With HSE06, we obtain for CuLaO3 in Ama2, #40 a lowest Γ-point phonon frequency excluding acoustic modes (imaginary reported as negative) of 110.9 1/cm.

With HSE06, we obtain for InPdTiZn in F-43m, #216 a lowest Γ-point phonon frequency excluding acoustic modes (imaginary reported as negative) of 114.7 1/cm.

Calculations on ordered Sc0.5Al0.5N in P-4m2, #115 (P = 1.5 GPa) with PBEsol yield a lowest Γ-point phonon frequency excluding acoustic modes (imaginary reported as negative) of 268.3 1/cm, a mean phonon thermal conductivity κ_ph at a temperature of 300 K of 84.79 W m-1 K-1, a lattice contribution to the thermal conductivity normal to the c axis at 300 K of 98.97 W m-1 K-1, a c-axis κ_lat at 300 K of 56.42 W m-1 K-1 and an average lattice thermal conductivity of the isotopically pure crystal at 300 K of 84.85 W m-1 K-1.

With r2SCAN, we obtain for SrAl2O4 (strontium monoaluminate) in C2, #5 (+1.5% equibiaxial strain in (010), other strain components zero) a lowest Γ-point phonon frequency excluding acoustic modes (imaginary reported as negative) of 68.60 1/cm, a ⟨ε_∞⟩ of 2.732 and an orientationally averaged refractive index in the long-wavelength limit of 1.653. As measured, unstrained SrAl2O4 (P21) has a refractive index of 1.649 (at 589 nm, least principal value).

With HSE06, we obtain for CuIrNi in I4mm, #107 a lowest Γ-point phonon frequency excluding acoustic modes (imaginary reported as negative) of 130.4 1/cm.

With HSE06, we obtain for paraelectric barium aluminum oxide a lowest Γ-point phonon frequency excluding acoustic modes (imaginary reported as negative) of 44.84 1/cm.

Calculations on AgC2K in P42/mmc, #131 with PBEsol yield a lowest Γ-point phonon frequency excluding acoustic modes (imaginary reported as negative) of 22.45 1/cm.

With HSE06, we obtain for CdLiPTe4 in I-4, #82 (under uniaxial strain of -2.4% in the [110] direction) a lowest Γ-point phonon frequency excluding acoustic modes (imaginary reported as negative) of 27.58 1/cm.